| Formula | Case | Method | Remark | Log10 of the rate constant in cm³ molecule⁻¹ s⁻¹ (100 °C, high-pressure limit) | Log10 of the rate constant in cm³ molecule⁻¹ s⁻¹ (200 °C, high-pressure limit) | Log10 of the rate constant in cm³ molecule⁻¹ s⁻¹ (300 °C, high-pressure limit) | Log10 of the rate constant in cm³ molecule⁻¹ s⁻¹ (400 °C, high-pressure limit) |
|---|---|---|---|---|---|---|---|
| gas-phase abstraction Ru(CH3)Cp(CO)2 + O → Ru(CH2)Cp(CO)2 + OH | - | transition-state theory with Eckart tunneling on ωB97M-V//ωB97X-D3(BJ) | not checked against measurements; one step's saddle wasn't found in DFT | -11.7 | -11.7 | -11.8 | -11.8 |
| Ir(Me-amd)(CO)2 + CH3 → Ir(CH3NC(CH3)NCH2)(CO)2 + CH4 in the gas phase | Me-amd: N,N'-dimethylacetamidinate | transition-state theory with Eckart tunneling on ωB97M-V//ωB97X-D3(BJ) | not checked against measurements | -17.3 | -16.5 | -15.9 | -15.4 |
| gas-phase reaction W(CH3)5(OH) + H2O → W(CH3)4(OH)2 + CH4 | - | transition-state theory with Eckart tunneling on ωB97M-V//ωB97X-D3(BJ) | this method missed its lab check on rates | -20.7 | -19.5 | -18.7 | -18.1 |
| gas-phase abstraction Ni(Me-amd)2 + CH3 → Ni(CH3NC(CH2)NCH3)(Me-amd) + CH4 | Me-amd: N,N'-dimethylacetamidinate | transition-state theory with Eckart tunneling on r2SCAN-D4//ωB97X-D3(BJ) | not checked against measurements | -15.7 | -15.3 | -14.9 | -14.6 |
| the gas-phase protolysis Pt(CH3)2(cod) + CH3CH(CH3)OH → Pt(CH3CH(CH3)O)(CH3)(cod) + CH4 | cod: 1,5-cyclooctadiene | transition-state theory with Eckart tunneling on PBE0-D3(BJ)//ωB97X-D3(BJ) | the same calculation in ωB97M-V missed its lab check on rates | -31.9 | -28.7 | -26.6 | -25.1 |